Calculated properties

* diamond cubic silicon (Fd-3m), In–Au complex (In(Si)–Au(Si)), overall spin moment 1 μB when the defect charge is -1, 0 μB when it is -2: HSE (remark: such values missed their lab check) relaxation energy in charge state -1, from the equilibrium geometry of charge state -2 0.13 eV, HR factor, q = -1, starting at the q = -2 geometry 9.4, ħω_eff, charge state q = -1, along the -1/-2 configuration coordinate 14 meV, relaxation energy in charge state -2, from the equilibrium geometry of charge state -1 0.13 eV, HR factor, q = -2, starting at the q = -1 geometry 9.4, ħω_eff, charge state q = -2, along the -1/-2 configuration coordinate 14 meV
* α-alumina (R-3c), Al-site Ir, overall spin moment 1 μB when the defect charge is -1, 2 μB when it is -2: HSE (remark: one charge is never the lowest (negative U); the spin is unsure; such values missed their lab check) relaxation energy in charge state -1, from the equilibrium geometry of charge state -2 1.85 eV, HR factor, q = -1, starting at the q = -2 geometry 39, ħω_eff, charge state q = -1, along the -1/-2 configuration coordinate 41 meV, relaxation energy in charge state -2, from the equilibrium geometry of charge state -1 1.83 eV, HR factor, q = -2, starting at the q = -1 geometry 44, ħω_eff, charge state q = -2, along the -1/-2 configuration coordinate 35 meV
* β-silicon nitride (P63/m), interstitial Ir atom, overall spin moment 1 μB when the defect charge is +2, 2 μB when it is +1: r²SCAN (remark: such values missed their lab check) relaxation energy in charge state +2, from the equilibrium geometry of charge state +1 1.02 eV, HR factor, q = +2, starting at the q = +1 geometry 18, ħω_eff, charge state q = +2, along the +2/+1 configuration coordinate 50 meV, relaxation energy in charge state +1, from the equilibrium geometry of charge state +2 1.05 eV, HR factor, q = +1, starting at the q = +2 geometry 22, ħω_eff, charge state q = +1, along the +2/+1 configuration coordinate 42 meV
* monoclinic hafnium oxide (P21/c), O-site As, O sublattice position coordinated by 3 Hf atoms, mean separation 2.08 Å, total spin magnetization 0 μB (charge state +7), 1 μB (charge state +6): HISS (remark: it has rearranged away from the named sites; one charge is never the lowest (negative U); an unsure charge correction; such values missed their lab check) relaxation energy in charge state +7, from the equilibrium geometry of charge state +6 2.52 eV, relaxation energy in charge state +6, from the equilibrium geometry of charge state +7 2.48 eV
* monoclinic HZO (Pc), Hf-site W, overall spin moment 2 μB when the defect charge is -2, 1 μB when it is -3: DD-r2SCAN (remark: one charge is never the lowest (negative U); such values missed their lab check) relaxation energy in charge state -2, from the equilibrium geometry of charge state -3 1.33 eV, HR factor, q = -2, starting at the q = -3 geometry 58, ħω_eff, charge state q = -2, along the -2/-3 configuration coordinate 19 meV, ħω_eff, charge state q = -3, along the -2/-3 configuration coordinate 17 meV
* monoclinic IGZO (P2/m), O-site S, ordered-cation model, O site with local environment In×3, Zn×1, mean 2.12 Å, N↑ − N↓ equivalent to 0 μB at q = +4 and 1 μB at q = +3: HSE (remark: it has rearranged away from the named sites; one charge is never the lowest (negative U); an unsure charge correction; such values missed their lab check) relaxation energy in charge state +4, from the equilibrium geometry of charge state +3 2.78 eV, HR factor, q = +4, starting at the q = +3 geometry 65, ħω_eff, charge state q = +4, along the +4/+3 configuration coordinate 41 meV, ħω_eff, charge state q = +3, along the +4/+3 configuration coordinate 20 meV
* 4H-SiC (P63mc), Pd on Si's site, on the hexagonal site of Si, net spin 3 μB at charge -1 and 2 μB at charge -2: HSE (remark: such values missed their lab check) relaxation energy in charge state -1, from the equilibrium geometry of charge state -2 0.26 eV, HR factor, q = -1, starting at the q = -2 geometry 3.8, ħω_eff, charge state q = -1, along the -1/-2 configuration coordinate 56 meV, relaxation energy in charge state -2, from the equilibrium geometry of charge state -1 0.26 eV, HR factor, q = -2, starting at the q = -1 geometry 3.8, ħω_eff, charge state q = -2, along the -1/-2 configuration coordinate 57 meV
* alpha-quartz silica, O-site S, overall spin moment 1 μB when the defect charge is +1, 0 μB when it is 0: HSE (remark: such values missed their lab check) relaxation energy in charge state +1, from the equilibrium geometry of charge state 0 1.03 eV, HR factor, q = +1, starting at the q = 0 geometry 19, ħω_eff, charge state q = +1, along the +1/0 configuration coordinate 42 meV, relaxation energy in charge state 0, from the equilibrium geometry of charge state +1 1.10 eV, HR factor, q = 0, starting at the q = +1 geometry 19, ħω_eff, charge state q = 0, along the +1/0 configuration coordinate 47 meV
* hexagonal gallium nitride, interstitial Ag atom, overall spin moment 1 μB when the defect charge is +2, 0 μB when it is +1: HSE (remark: such values missed their lab check) relaxation energy in charge state +2, from the equilibrium geometry of charge state +1 0.47 eV, HR factor, q = +2, starting at the q = +1 geometry 14, ħω_eff, charge state q = +2, along the +2/+1 configuration coordinate 26 meV, relaxation energy in charge state +1, from the equilibrium geometry of charge state +2 0.50 eV, HR factor, q = +1, starting at the q = +2 geometry 15, ħω_eff, charge state q = +1, along the +2/+1 configuration coordinate 27 meV
* monoclinic zirconia (P21/c), O-site Te, 4-coordinate O site, mean O–Zr bond length 2.21 Å, spin-only moments 1 μB (charge +3) and 0 μB (charge +2), charge +2 in a higher-lying local minimum: r²SCAN (remark: it has rearranged away from the named sites; one charge is never the lowest (negative U); such values missed their lab check) relaxation energy in charge state +3, from the equilibrium geometry of charge state +2 1.05 eV, HR factor, q = +3, starting at the q = +2 geometry 32, ħω_eff, charge state q = +3, along the +3/+2 configuration coordinate 27 meV, relaxation energy in charge state +2, from the equilibrium geometry of charge state +3 1.20 eV, HR factor, q = +2, starting at the q = +3 geometry 37, ħω_eff, charge state q = +2, along the +3/+2 configuration coordinate 28 meV
* monoclinic gallium oxide, O-site Te, 4-coordinate O site, mean O–Ga bond length 2.01 Å, spin-only moments 0 μB (charge +6) and 1 μB (charge +5), charge +5 in a higher-lying local minimum: DD-r2SCAN (remark: it has rearranged away from the named sites; the same atoms are lower as another defect; one charge is never the lowest (negative U); an unsure charge correction; such values missed their lab check) relaxation energy in charge state +6, from the equilibrium geometry of charge state +5 2.07 eV
* hexagonal lanthanum oxide, La-site Y, overall spin moment 1 μB when the defect charge is +1, 0 μB when it is 0: DD-r2SCAN (remark: from an extrapolated curve; such values missed their lab check) relaxation energy in charge state +1, from the equilibrium geometry of charge state 0 1.05 eV, HR factor, q = +1, starting at the q = 0 geometry 39
* sinoite (disilicon dinitride oxide), missing O atom, overall spin moment 0 μB when the defect charge is 0, 1 μB when it is -1: DD-r2SCAN (remark: such values missed their lab check) relaxation energy in charge state 0, from the equilibrium geometry of charge state -1 1.18 eV, HR factor, q = 0, starting at the q = -1 geometry 19, ħω_eff, charge state q = 0, along the 0/-1 configuration coordinate 56 meV, relaxation energy in charge state -1, from the equilibrium geometry of charge state 0 1.03 eV, HR factor, q = -1, starting at the q = 0 geometry 16, ħω_eff, charge state q = -1, along the 0/-1 configuration coordinate 55 meV
* diamond-cubic Ge (Fd-3m), Hg on Ge's site, net spin 2 μB at charge 0 and 1 μB at charge -1: HISS (remark: the spin is unsure; such values missed their lab check) relaxation energy in charge state 0, from the equilibrium geometry of charge state -1 0.06 eV, HR factor, q = 0, starting at the q = -1 geometry 6.9, ħω_eff, charge state q = 0, along the 0/-1 configuration coordinate 9 meV, relaxation energy in charge state -1, from the equilibrium geometry of charge state 0 0.08 eV, HR factor, q = -1, starting at the q = 0 geometry 5.7, ħω_eff, charge state q = -1, along the 0/-1 configuration coordinate 14 meV
* zinc blende gallium arsenide, Ga-site Ru, overall spin moment 1 μB when the defect charge is 0, 2 μB when it is -1: DD-r2SCAN (remark: the spin is unsure; such values missed their lab check) relaxation energy in charge state 0, from the equilibrium geometry of charge state -1 0.16 eV, HR factor, q = 0, starting at the q = -1 geometry 11, ħω_eff, charge state q = 0, along the 0/-1 configuration coordinate 13 meV, relaxation energy in charge state -1, from the equilibrium geometry of charge state 0 0.15 eV, HR factor, q = -1, starting at the q = 0 geometry 11, ħω_eff, charge state q = -1, along the 0/-1 configuration coordinate 13 meV
* bixbyite In2O3 (Ia-3), vacancy of In, on the In site with 6 O neighbours at a mean 2.19 Å, net spin 3 μB at charge +2 and 2 μB at charge +1: HISS (remark: the same atoms are lower as another defect; the spin is unsure; such values missed their lab check) relaxation energy in charge state +2, from the equilibrium geometry of charge state +1 1.19 eV, HR factor, q = +2, starting at the q = +1 geometry 37, ħω_eff, charge state q = +2, along the +2/+1 configuration coordinate 29 meV, relaxation energy in charge state +1, from the equilibrium geometry of charge state +2 1.26 eV, HR factor, q = +1, starting at the q = +2 geometry 36, ħω_eff, charge state q = +1, along the +2/+1 configuration coordinate 32 meV